First-principles data

Crystal  Case  Functional  Remark  Result
silicon (100) surface in the 2×1 reconstruction with one hydrogen atom at each end of every dimer  etch step (*Si)2(*SiH)Si(NH2) + HCl(g) → (*Si)2SiCl(NH2) + *SiH2 (HCl breaking the Si-Si dimer bond), lateral cell size: 1.18 nm²  transition-state theory on HSE06-D3(BJ)//r2SCAN+rVV10 with a ωB97M-V cluster correction  r2SCAN+rVV10 missed its lab check on barriers; a higher saddle may lie on the way  log10 of the rate of crossing the barrier in s⁻¹ (from the gas at 1 Torr, per free site, 25 °C) -14.1; log10 of the rate of crossing the barrier in s⁻¹ (from the gas at 1 Torr, per free site, 250 °C) -7.0; log10 of the rate of crossing the barrier in s⁻¹ (from the gas at 1 Torr, per free site, 600 °C) -3.0
α-cristobalite SiO<sub>2</sub>(101) with single silanols (one OH per surface Si) at 4.9 per nm²  reaction O-H* + SbCl3 → O-SbCl2* + HCl (first ligand exchange), 1.63 nm² simulation cell  transition-state theory on HSE06-D3(BJ)//r2SCAN+rVV10  r2SCAN+rVV10 missed its lab check on barriers; the products lie above the transition state; this method's largest rise lies between other states  log10 of the rate of crossing the barrier in s⁻¹ (from the gas at 1 Torr, per free site, 100 °C) 2.2; log10 of the rate of crossing the barrier in s⁻¹ (from the gas at 1 Torr, per free site, 200 °C) 1.8; log10 of the rate of crossing the barrier in s⁻¹ (from the gas at 1 Torr, per free site, 300 °C) 1.5; log10 of the rate of crossing the barrier in s⁻¹ (from the gas at 1 Torr, per free site, 400 °C) 1.4; log10 of the rate constant of crossing the barrier in s⁻¹ (from the adsorbed state, 100 °C) 3.8; log10 of the rate constant of crossing the barrier in s⁻¹ (from the adsorbed state, 200 °C) 5.5
bare germanium (001) wafer surface, 2×1 reconstructed  reaction GeH3CH3(g) → GeH2CH3* + H* (dissociative adsorption) at neighbouring atoms of two dimers in one row (bare Ge and bare Ge), 2.56 nm² simulation cell  transition-state theory on HSE06-D3(BJ)//r2SCAN+rVV10  r2SCAN+rVV10 missed its lab check on barriers  log10 of the rate of crossing the barrier in s⁻¹ (from the gas at 1 Torr, per free site, 300 °C) 0.5; log10 of the rate of crossing the barrier in s⁻¹ (from the gas at 1 Torr, per free site, 400 °C) 0.7; log10 of the rate of crossing the barrier in s⁻¹ (from the gas at 1 Torr, per free site, 500 °C) 0.8; log10 of the rate constant of crossing the barrier in s⁻¹ (from the adsorbed state, 300 °C) 5.8; log10 of the rate constant of crossing the barrier in s⁻¹ (from the adsorbed state, 400 °C) 6.8; log10 of the rate constant of crossing the barrier in s⁻¹ (from the adsorbed state, 500 °C) 7.5
4H-SiC(000-1) with H on all other sites  reaction H2O(g) → OH* + H* (dissociative adsorption) at two neighbouring top atoms (bare C and bare C), 0.98 nm² simulation cell  transition-state theory on HSE06-D3(BJ)//r2SCAN+rVV10  r2SCAN+rVV10 missed its lab check on barriers; a lower path may exist; a spin crossing wasn't calculated  log10 of the rate of crossing the barrier in s⁻¹ (from the gas at 1 Torr, per free site, 1100 °C) 1.7; log10 of the rate of crossing the barrier in s⁻¹ (from the gas at 1 Torr, per free site, 1350 °C) 2.1; log10 of the rate of crossing the barrier in s⁻¹ (from the gas at 1 Torr, per free site, 1600 °C) 2.4
β-Si<sub>3</sub>N<sub>4</sub>(0001) with NH<sub>2</sub> at 6.0 × 10¹⁴ cm⁻² and NH at 6.0 × 10¹⁴ cm⁻²  reaction N-SiH(NH2)2* + NH3 → N-Si(NH2)3* + H2 (co-reactant's ligand exchange; following N-H* + SiH2Cl2 → N-SiH2Cl* + HCl and then N-SiH2Cl* + NH3 → N-SiH2(NH2)* + HCl and then N-SiH2(NH2)* + NH3 → N-SiH(NH2)2* + H2; the grafted Si is bonded to one NH of the surface), computational cell spanning 1.50 nm^2  transition-state theory on RPBE//r2SCAN+rVV10  r2SCAN+rVV10 missed its lab check on barriers; a higher saddle may lie on the way  log10 of the rate of crossing the barrier in s⁻¹ (from the gas at 1 Torr, per free site, 100 °C) -22.4; log10 of the rate of crossing the barrier in s⁻¹ (from the gas at 1 Torr, per free site, 200 °C) -17.3; log10 of the rate of crossing the barrier in s⁻¹ (from the gas at 1 Torr, per free site, 300 °C) -14.0; log10 of the rate of crossing the barrier in s⁻¹ (from the gas at 1 Torr, per free site, 400 °C) -11.6